DFT results

An O atom (bonded to 1 In and 2 Ga; 3.14 Å from the defect) at interstitial H (charge +1; as a hydroxyl; nearest metals Ga at 2.4 Å, Zn at 2.6 Å, Ga at 2.7 Å, Ga at 3.3 Å and In at 3.4 Å) in amorphous In-Ga-Zn oxide (In:Ga:Zn = 1:2:1) was studied in DFT (r2SCAN) (remark: not checked against measurements; a learned potential made the glass; without the cell's charged background, about 0.2 eV higher per unit of positive charge; with the core hole its sign may differ), where its initial-state oxygen 1s core-electron binding energy minus its mean value in the film without defects equals 0.36 eV and its change in the atom's initial-state O 1s binding energy on introducing the defect equals 0.08 eV.
Within DFT (r2SCAN), an O atom (bonded to 2 In and 1 Zn; 3.87 Å from the defect) at an O vacancy with one H 3.2 Å away (charge -1; as H on metal; the missing O was bonded to 1 In, 1 Ga and 1 Zn; the metals nearest to the vacant site are In at 1.7 Å, In at 2.0 Å, In at 2.3 Å, Zn at 2.3 Å and Zn at 3.7 Å) in amorphous In-Ga-Zn-O (In:Ga:Zn = 5:1:6) (remark: not checked against measurements; a learned potential made the glass; the structure isn't a minimum in HSE06; metals trap two of the electrons, and in HSE06 such forms are almost never as stable as charge +1; without the cell's charged background, about 0.2 eV higher per unit of positive charge; with the core hole its sign may differ) is found to have an initial-state oxygen 1s core-electron binding energy minus its mean value in the film without defects of -0.65 eV and a change in the atom's initial-state O 1s binding energy on introducing the defect of -0.10 eV.
Within DFT (r2SCAN), an O atom (bonded to 3 Ga; 2.61 Å from the defect) at an O vacancy (charge 0; the missing O was bonded to 2 Ga and 1 Zn; nearest metals Ga at 1.2 Å, Ga at 1.5 Å, Zn at 2.7 Å, Ga at 3.5 Å and Zn at 3.6 Å) in amorphous Ga-Zn oxide (Ga:Zn = 2:1) (remark: not checked against measurements; a learned potential made the glass; includes a lasting rearrangement of the glass; with the core hole its sign may differ) is found to have an initial-state oxygen 1s core-electron binding energy minus its mean value in the film without defects of 0.62 eV and a change in the atom's initial-state O 1s binding energy on introducing the defect of -0.02 eV.
Within DFT (r2SCAN), an O atom (bonded to 1 In, 1 Ga and 1 Zn; 3.29 Å from the defect) at an O vacancy (charge 0; the missing O was bonded to 2 In and 1 Ga; nearest metals In at 1.5 Å, Ga at 1.7 Å, Zn at 2.5 Å, In at 2.7 Å and Ga at 3.0 Å) in InGaZnO4 in a low-density amorphous state at 4.75 g/cm³ (remark: not checked against measurements; a learned potential made the glass; includes a lasting rearrangement of the glass; with the core hole its sign may differ) is found to have an initial-state oxygen 1s core-electron binding energy minus its mean value in the film without defects of -0.01 eV and a change in the atom's initial-state O 1s binding energy on introducing the defect of -0.20 eV.
An O atom (bonded to 2 In and 1 Ga; 2.78 Å from the defect) at interstitial H (charge -1; as H on metal; nearest metals Ga at 1.5 Å, In at 2.7 Å, Ga at 2.8 Å, Ga at 3.5 Å and Ga at 3.6 Å) in amorphous In-Ga oxide (In:Ga = 1:2) was studied in DFT (r2SCAN) (remark: not checked against measurements; a learned potential made the glass; usually not the lowest form at this charge; includes a lasting rearrangement of the glass; without the cell's charged background, about 0.2 eV higher per unit of positive charge; with the core hole its sign may differ), where its initial-state oxygen 1s core-electron binding energy minus its mean value in the film without defects equals -0.29 eV and its change in the atom's initial-state O 1s binding energy on introducing the defect equals 0.19 eV.
Within DFT (r2SCAN), an O atom (bonded to 2 In, 1 Ga and 1 Zn; 3.67 Å from the defect) at an O vacancy (charge 0; the missing O was bonded to 2 In and 1 Ga; nearest metals Ga at 1.6 Å, In at 1.8 Å, In at 2.5 Å, In at 3.3 Å and In at 3.5 Å) in amorphous In-Ga-Zn-O (In:Ga:Zn = 4:1:1) (remark: not checked against measurements; a learned potential made the glass; with the core hole its sign may differ) is found to have an initial-state oxygen 1s core-electron binding energy minus its mean value in the film without defects of 0.26 eV and a change in the atom's initial-state O 1s binding energy on introducing the defect of 0.08 eV.
Within DFT (r2SCAN), an O atom (neighbours In at 2.12 Å (which has 5 O), In at 2.12 Å (6 O), In at 2.18 Å (6 O), Zn at 2.32 Å (5 O)) in amorphous In-Zn-O with In:Zn = 5:1 (quenched, defect-free, sample ID 7) (remark: not checked against measurements; a learned potential made the glass) is found to have an initial-state oxygen 1s core-electron binding energy minus its mean value in the film without defects of -0.24 eV.
Within DFT (r2SCAN), an O atom (neighbours In at 2.12 Å (which has 5 O), In at 2.13 Å (5 O), In at 2.18 Å (5 O)) in amorphous In-Zn oxide (In:Zn = 2:1) (defect-free, quenched sample 5) (remark: not checked against measurements; a learned potential made the glass) is found to have an initial-state oxygen 1s core-electron binding energy minus its mean value in the film without defects of 0.21 eV.
Within DFT (r2SCAN), an O atom (bonded to 3 Ga; 3.00 Å from the defect) at an O vacancy with one H 2.4 Å away (charge -1; as H on metal; the missing O was bonded to 3 Ga; the metals nearest to the vacant site are Ga at 1.5 Å, Ga at 1.7 Å, Ga at 2.1 Å, Ga at 3.1 Å and Zn at 3.4 Å) in amorphous Ga-Zn-O with Ga:Zn = 5:1 (remark: not checked against measurements; a learned potential made the glass; metals trap two of the electrons; without the cell's charged background, about 0.2 eV higher per unit of positive charge; with the core hole its sign may differ) is found to have an initial-state oxygen 1s core-electron binding energy minus its mean value in the film without defects of -0.36 eV and a change in the atom's initial-state O 1s binding energy on introducing the defect of -0.26 eV.
An O atom (bonded to 3 In and 1 Zn; 3.39 Å from the defect) at an O vacancy with two H 4.1 and 4.2 Å away (charge 0; as two H on metals; the missing O was bonded to 4 In; the metals nearest to the vacant site are In at 2.3 Å, In at 2.6 Å, In at 2.6 Å, In at 2.8 Å and Zn at 3.0 Å) in amorphous In-Zn-O with In:Zn = 1:2 was studied in DFT (r2SCAN) (remark: not checked against measurements; a learned potential made the glass; with the core hole its sign may differ), where its initial-state oxygen 1s core-electron binding energy minus its mean value in the film without defects equals 0.39 eV and its change in the atom's initial-state O 1s binding energy on introducing the defect equals 0.10 eV.
Within DFT (r2SCAN), an O atom (bonded to 1 In and 2 Ga; 2.09 Å from the defect) at interstitial H (charge -1; as a hydroxyl; nearest metals Ga at 2.5 Å, Ga at 2.6 Å, Ga at 2.8 Å, Ga at 3.0 Å and Ga at 3.2 Å) in amorphous In-Ga-O with In:Ga = 1:5 (remark: not checked against measurements; a learned potential made the glass; metals trap two of the electrons, and in HSE06 such forms are almost never as stable as charge +1; includes a lasting rearrangement of the glass; without the cell's charged background, about 0.2 eV higher per unit of positive charge; with the core hole its sign may differ) is found to have an initial-state oxygen 1s core-electron binding energy minus its mean value in the film without defects of 0.15 eV and a change in the atom's initial-state O 1s binding energy on introducing the defect of 0.07 eV.
Within DFT (r2SCAN), an O atom (bonded to 1 In, 2 Ga and 1 Zn; 3.92 Å from the defect) at interstitial H (charge -1; as a hydroxyl; nearest metals In at 2.6 Å, Zn at 2.6 Å, In at 2.7 Å, Ga at 2.8 Å and Ga at 3.0 Å) in amorphous In-Ga-Zn oxide (In:Ga:Zn = 3:2:1) (remark: not checked against measurements; a learned potential made the glass; it may ionize in a larger cell; metals trap two of the electrons, and in HSE06 such forms are almost never as stable as charge +1; without the cell's charged background, about 0.2 eV higher per unit of positive charge; with the core hole its sign may differ) is found to have an initial-state oxygen 1s core-electron binding energy minus its mean value in the film without defects of 0.32 eV and a change in the atom's initial-state O 1s binding energy on introducing the defect of 0.00 eV.
An O atom (bonded to 3 In; 3.45 Å from the defect) at an O vacancy holding two H (charge 0; as two H on metals; the missing O was bonded to 4 In; nearest metals In at 2.1 Å, In at 2.2 Å, In at 2.4 Å, In at 2.6 Å and In at 3.8 Å) in amorphous In-Ga-Zn-O (In:Ga:Zn = 3:1:1) was studied in DFT (r2SCAN) (remark: not checked against measurements; a learned potential made the glass; the structure isn't a minimum in HSE06; with the core hole its sign may differ), where its initial-state oxygen 1s core-electron binding energy minus its mean value in the film without defects equals -0.20 eV and its change in the atom's initial-state O 1s binding energy on introducing the defect equals -0.14 eV.
Within DFT (r2SCAN), an O atom (bonded to 1 In and 2 Ga; 2.93 Å from the defect) at an O vacancy with one H 4.4 Å away (charge +1; as H on metal; the missing O was bonded to 1 In and 2 Ga; the metals nearest to the vacant site are Ga at 2.1 Å, Ga at 2.5 Å, In at 2.7 Å, In at 3.1 Å and Ga at 3.2 Å) in amorphous In-Ga-O with In:Ga = 2:1 (remark: not checked against measurements; a learned potential made the glass; without the cell's charged background, about 0.2 eV higher per unit of positive charge; with the core hole its sign may differ) is found to have an initial-state oxygen 1s core-electron binding energy minus its mean value in the film without defects of 0.55 eV and a change in the atom's initial-state O 1s binding energy on introducing the defect of 0.11 eV.
Within DFT (r2SCAN), an O atom (bonded to 4 Zn; 3.06 Å from the defect) at interstitial H (charge +1; as a hydroxyl; nearest metals Zn at 2.2 Å, Ga at 2.3 Å, Zn at 2.4 Å, Zn at 2.6 Å and Ga at 2.6 Å) in amorphous Ga-Zn-O with Ga:Zn = 1:1 (remark: not checked against measurements; a learned potential made the glass; without the cell's charged background, about 0.2 eV higher per unit of positive charge; with the core hole its sign may differ) is found to have an initial-state oxygen 1s core-electron binding energy minus its mean value in the film without defects of 0.69 eV and a change in the atom's initial-state O 1s binding energy on introducing the defect of 0.27 eV.
An O atom (bonded to 2 In, 1 Ga and 1 Zn; to 1 In, 1 Ga and 1 Zn without the defect; 3.79 Å from the defect) at an O vacancy holding one H (charge +1; as H on metal; the missing O was bonded to 1 In, 1 Ga and 1 Zn; nearest metals Zn at 1.9 Å, In at 2.2 Å, In at 3.0 Å, Zn at 3.1 Å and Zn at 3.1 Å) in amorphous In-Ga-Zn oxide (In:Ga:Zn = 2:1:3) was studied in DFT (r2SCAN) (remark: not checked against measurements; a learned potential made the glass; includes a lasting rearrangement of the glass; without the cell's charged background, about 0.2 eV higher per unit of positive charge; with the core hole its sign may differ), where its initial-state oxygen 1s core-electron binding energy minus its mean value in the film without defects equals 0.33 eV and its change in the atom's initial-state O 1s binding energy on introducing the defect equals 0.66 eV.
An O atom (bonded to 3 Ga; 2.87 Å from the defect) at an O vacancy holding two H (charge 0; as two H on metals; the missing O was bonded to 3 Ga; nearest metals Ga at 1.7 Å, Ga at 2.1 Å, Ga at 2.9 Å, Ga at 3.2 Å and Ga at 3.5 Å) in amorphous Ga2O3 was studied in DFT (r2SCAN) (remark: not checked against measurements; a learned potential made the glass; with the core hole its sign may differ), where its initial-state oxygen 1s core-electron binding energy minus its mean value in the film without defects equals 0.42 eV and its change in the atom's initial-state O 1s binding energy on introducing the defect equals 0.07 eV.
An O atom (neighbours In at 2.06 Å (which has 6 O), In at 2.11 Å (6 O), In at 2.20 Å (6 O), In at 2.27 Å (5 O)) in amorphous In-Ga-O with In:Ga = 3:1 (quenched, defect-free, sample ID 5) was studied in DFT (r2SCAN) (remark: not checked against measurements; a learned potential made the glass), where its initial-state oxygen 1s core-electron binding energy minus its mean value in the film without defects equals 0.25 eV.
Within DFT (r2SCAN), an O atom (bonded to 2 In and 2 Zn; 2.83 Å from the defect) at an O vacancy holding one H (charge -1; as H on metal; the missing O was bonded to 1 Ga and 2 Zn; nearest metals Zn at 1.6 Å, Ga at 1.7 Å, Zn at 2.1 Å, Zn at 3.2 Å and Ga at 3.3 Å) in amorphous In-Ga-Zn-O (In:Ga:Zn = 1:1:2) (remark: not checked against measurements; a learned potential made the glass; it may ionize in a larger cell; metals trap two of the electrons, and in HSE06 such forms are almost never as stable as charge +1; without the cell's charged background, about 0.2 eV higher per unit of positive charge; with the core hole its sign may differ) is found to have an initial-state oxygen 1s core-electron binding energy minus its mean value in the film without defects of -0.23 eV and a change in the atom's initial-state O 1s binding energy on introducing the defect of -0.07 eV.
Within DFT (r2SCAN), an O atom (bonded to 2 Ga and 1 Zn; 3.69 Å from the defect) at interstitial H (charge -1; as H on metal; nearest metals Zn at 1.8 Å, Zn at 1.8 Å, Zn at 2.6 Å, Zn at 2.8 Å and Zn at 2.8 Å) in amorphous Ga-Zn-O with Ga:Zn = 1:5 (remark: not checked against measurements; a learned potential made the glass; usually not the lowest form at this charge; without the cell's charged background, about 0.2 eV higher per unit of positive charge; with the core hole its sign may differ) is found to have an initial-state oxygen 1s core-electron binding energy minus its mean value in the film without defects of -0.08 eV and a change in the atom's initial-state O 1s binding energy on introducing the defect of -0.10 eV.